Simulation summary

| Crystal | System | Functional | Remark | Result |
|---|---|---|---|---|
| low-density non-crystalline InGaZnO₄ (mass density 5.53 g/cm³) | O atom (bonded to 1 In, 1 Ga and 1 Zn; 2.71 Å from the defect) at an O vacancy (charge 0; the missing O was bonded to 1 In, 2 Ga and 1 Zn; nearest metals Zn at 1.5 Å, Ga at 1.7 Å, Ga at 2.3 Å, In at 2.4 Å and Ga at 3.7 Å) | DFT-r2SCAN | such values missed their lab check; a learned potential made the glass | ¹⁷O QCC (C_Q) 4.23 MHz; η_Q 0.71 |
| a-InGaO (In:Ga = 2:1) | O atom (bonded to 2 In and 1 Ga; 2.74 Å from the defect) at an O vacancy holding one H (charge +1; as H on metal; the missing O was bonded to 1 In and 2 Ga; nearest metals Ga at 2.1 Å, Ga at 2.5 Å, In at 3.1 Å, Ga at 3.2 Å and Ga at 3.6 Å) | LAK on r2SCAN geometries | such values missed their lab check; a learned potential made the glass | ¹⁷O QCC (C_Q) 5.31 MHz |
| a-InGaZnO (In:Ga:Zn = 3:1:2) | O atom (bonded to 1 Ga and 3 Zn; 2.95 Å from the defect) at interstitial H (charge +1; as a hydroxyl; nearest metals Zn at 2.4 Å, In at 2.5 Å, In at 2.7 Å, Ga at 3.0 Å and In at 3.0 Å) | LAK on r2SCAN geometries | such values missed their lab check; a learned potential made the glass | ¹⁷O QCC (C_Q) -0.58 MHz |
| a-InGaZnO (In:Ga:Zn = 3:2:1) | O atom (bonded to 1 In, 1 Ga and 1 Zn at 1.83 to 2.22 Å), non-defective cell, melt-quench realization 1 | r2SCAN with semicore states | such values missed their lab check; a learned potential made the glass | ¹⁷O QCC (C_Q) 5.62 MHz |
| a-InGaZnO (In:Ga:Zn = 1:1:2) | O atom (bonded to 1 In, 1 Ga and 1 Zn; 3.66 Å from the defect) at interstitial H (charge +1; as a hydroxyl; nearest metals Ga at 2.4 Å, Zn at 2.5 Å, Ga at 3.2 Å, In at 3.3 Å and In at 3.6 Å) | HSE06 on r2SCAN geometries | such values missed their lab check; a learned potential made the glass | ¹⁷O QCC (C_Q) 4.41 MHz |
| a-InGaZnO (In:Ga:Zn = 1:2:1) | O atom (bonded to 1 In, 2 Ga and 1 Zn; 3.15 Å from the defect) at an O vacancy holding two H (charge +2; as one H on metal and a hydroxyl; the missing O was bonded to 1 Ga and 3 Zn; nearest metals Zn at 1.8 Å, Zn at 1.9 Å, Zn at 2.1 Å, Ga at 2.4 Å and In at 3.4 Å) | HSE06 on r2SCAN geometries | such values missed their lab check; a learned potential made the glass | ¹⁷O QCC (C_Q) 1.37 MHz |
| a-InGaO (In:Ga = 3:1) | O atom (bonded to 3 In and 1 Ga at 1.91 to 2.34 Å), non-defective cell, melt-quench realization 2 | LAK on r2SCAN geometries | such values missed their lab check; a learned potential made the glass | ¹⁷O QCC (C_Q) 2.31 MHz |
| amorphous Ga-Zn oxide (Ga:Zn = 1:5) | O atom (bonded to 1 Ga and 2 Zn at 1.81 to 1.96 Å), defect-free, quenched sample 1 | DFT-r2SCAN | such values missed their lab check; a learned potential made the glass; the sign means little, as η is near 1 | ¹⁷O QCC (C_Q) -4.61 MHz; η_Q 0.93 |
| a-InGaZnO (In:Ga:Zn = 10:1:1) | O atom (bonded to 3 In at 2.07 to 2.18 Å), non-defective cell, melt-quench realization 1 | LAK on r2SCAN geometries | such values missed their lab check; a learned potential made the glass | ¹⁷O QCC (C_Q) 5.13 MHz |
| a-InGaZnO (In:Ga:Zn = 1:3:2) | O atom (neighbours Ga at 1.83 Å (which has 3 O), Ga at 1.94 Å (4 O), Zn at 2.07 Å (4 O); 1.97 Å from the defect) at an O vacancy holding one H (charge +1; as H on metal; the missing O was bonded to 3 Ga; nearest metals Ga at 1.7 Å, Ga at 1.9 Å, Ga at 2.0 Å, Zn at 3.5 Å and Zn at 3.5 Å) | DFT-r2SCAN | such values missed their lab check; a learned potential made the glass | ¹⁷O QCC (C_Q) 6.43 MHz; η_Q 0.29 |
| a-InGaZnO (In:Ga:Zn = 2:1:1) | O atom (bonded to 1 In and 3 Zn at 1.97 to 2.16 Å), non-defective cell, melt-quench realization 5 | LAK on r2SCAN geometries | such values missed their lab check; a learned potential made the glass | ¹⁷O QCC (C_Q) 2.81 MHz |
| a-InGaZnO (In:Ga:Zn = 3:1:1) | O atom (bonded to 1 In and 2 Ga at 1.85 to 2.10 Å), non-defective cell, melt-quench realization 4 | HSE06 on r2SCAN geometries | such values missed their lab check; a learned potential made the glass | ¹⁷O QCC (C_Q) 6.40 MHz |
| a-InGaZnO (In:Ga:Zn = 2:2:1) | O atom (bonded to 1 In, 1 Ga and 1 Zn at 1.83 to 2.13 Å), non-defective cell, melt-quench realization 8 | r2SCAN with semicore states | such values missed their lab check; a learned potential made the glass | ¹⁷O QCC (C_Q) 6.00 MHz |